Task: estimate the r²SCAN result for a (110)-oriented La2Ti2O7 surface in C2/m (film 11.6 angstroms in thickness).
Answer: average nearest-neighbour interatomic distance 1.909 Å, z_max − z_min of the slab's atomic positions 10.32 Å and shortest nearest-neighbor distance 1.785 Å

Task: estimate the r²SCAN-L result for the Ir_Rh defect in LaRhNiAl2 in Cmme (on 1 of 6 sublattice sites) (remark: doubtful: it includes the strain energy of another functional's geometry).
Answer: ΔE_sub -0.07 eV

Q: What does HSE give for the (100) surface of orthorhombic CaVO3 in Pnma (5.3 Å film) (remark: doubtful)?
A: The electron work function is 2.65 eV.

Q: What does r²SCAN give for the V_Ge[0] defect (site 2 of 2) in ZrTiGe2O8 in P2 (24-atom host supercell)?
A: The mean outward relaxation of the nearest neighbours around the defect is 0.225 Å and the maximum displacement of a host atom from its unrelaxed position is 0.599 Å.

Q: What does optB86b-vdW give for the (001) surface of RuSeTe in P21/c (12.3 Å film)?
A: The IP is 4.88 eV.

Q: What does r²SCAN+rVV10 give for the Mn_Fe defect (next to 4 B, 8 Co, 1 Fe and 2 Ni) in Fe3Co4NiB4 in Cmm2 (on 1 of 9 sublattice sites) (remark: doubtful: it includes the strain energy of another functional's geometry)?
A: The ΔE_sub is -0.27 eV.

Q: What does PET-OMat-S (machine-learned potential) give for a (110)-oriented Ca2BiAs surface in P4/mmm (film 10.0 angstroms in thickness)?
A: The surface energy per unit area is 0.43 J/m2.

Task: estimate the r²SCAN result for a (100)-oriented RuPS surface in P2_1/c (film 10.7 angstroms in thickness).
Answer: electron affinity χ 4.80 eV